{"formula": "amorphous InGaZnO4 with a low mass density of 5.24 g cm⁻³", "case": "In atom (bonded to 5 O; 2.44 Å from the defect) at an O vacancy holding one H (charge +1; as H on metal; the missing O was bonded to 2 In and 1 Ga; nearest metals Ga at 1.8 Å, In at 2.3 Å, In at 2.4 Å, Ga at 3.3 Å and In at 3.4 Å)", "xc": "r2SCAN", "remark": "such values missed their lab check, which had only other elements; a learned potential made the glass", "quadrupole coupling C_Q of ¹¹⁵In [MHz]": 286, "field-gradient asymmetry η": 0.31}